We ran HSE06 + SOC on hole-type charge carriers in lithium calcium silicate (space group I-42m) and found that its Seebeck coefficient at 600 K (doping 1e+18 per cm³) is 773 μV/K, its Seebeck coefficient at 600 K (doping 1e+19 per cm³) is 575 μV/K, its Seebeck coefficient at 600 K (doping 1e+20 per cm³) is 381 μV/K and its Seebeck coefficient at 600 K (doping 1e+21 per cm³) is 211 μV/K.
When holes in RbGeIO6 (space group P312) is calculated with r²SCAN + SOC (remark: The holes are so heavy that they may hop rather than move in bands, which the calculation assumes), the Seebeck coefficient at 600 K (doping 1e+18 per cm³) is 896 μV/K, the Seebeck coefficient at 600 K (doping 1e+19 per cm³) is 697 μV/K, the Seebeck coefficient at 600 K (doping 1e+20 per cm³) is 499 μV/K and the Seebeck coefficient at 600 K (doping 1e+21 per cm³) is 299 μV/K.
We ran r²SCAN+rVV10 and r²SCAN on Zn2In2S5 (space group R3m) and found that its largest longitudinal e is 1.10 C/m², its largest longitudinal d is 13.4 pC/N, its largest shear d is 11.4 pC/N, its size of hydrostatic d is 9.2 pC/N, its largest longitudinal g is 105 mV m/N and its largest thickness coupling k2 is 10.2 %.
When La3AlVS7 (space group P63) (at 600 K) is calculated with r2SCAN, the lattice thermal conductivity is 1.2 W/(m K), the isotopically pure lattice thermal conductivity is 1.2 W/(m K), the lattice thermal conductivity in 100 nm grains is 0.99 W/(m K), the lattice thermal diffusivity is 0.69 mm²/s, the isochoric heat capacity is 1.76 MJ/(m³ K) and the heat capacity weighted anharmonic linewidth percent of frequency is 3.1.
When Cu3In2(PO4)4 (space group P21/c) is calculated with r2SCAN, the highest phonon frequency is 1195 cm-1, the highest longitudinal phonon frequency at gamma is 1195 cm-1, the mean phonon frequency is 469 cm-1, the Debye temperature of the mean phonon frequency is 899 K, the widest phonon gap is 212 cm-1 and the zero point energy is 87.1 meV/atom.
When α-sodium ferrite is calculated with r²SCAN+U, the mean on site force constant (Na) is 78 N/m, the mean on site force constant (Fe) is 233 N/m and the mean on site force constant (O) is 172 N/m.
We ran HSE06 + SOC on conduction electrons in MgBe2Te3 (space group Cc) and found that its highest power factor over relaxation time (with a coefficient of at least 100 microvolt per K, 300 K) is 3.0 ×10¹⁰ W/(m K² s).
When AgPt2Se3 (space group P-3m1) is calculated with r2SCAN, the mean on site force constant (Ag) is 48 N/m, the mean on site force constant (Pt) is 240 N/m and the mean on site force constant (Se) is 156 N/m.
We ran r2SCAN on nalipoite (NaLi2PO4) and found that its computed least direct gap is 6.13 eV.
When Ag2B2SeS3 (space group C2) is calculated with r2SCAN, the refractive indices for light polarised (at θ = 81° from z and φ = 0° from x) is 2.614, the refractive indices for light polarised (along b) is 2.724 and the refractive indices for light polarised (at θ = 9° from z and φ = 180° from x) is 2.832.
When AgGaSnTe4 (space group I-4) is calculated with r²SCAN and r²SCAN+rVV10, the static dielectric constant is 13.0.
We ran r2SCAN on Ta2C (space group Pbcn) and found that its percent change of axes for 1 percent of volume (a) is 0.31, its percent change of axes for 1 percent of volume (b) is 0.35 and its percent change of axes for 1 percent of volume (c) is 0.34.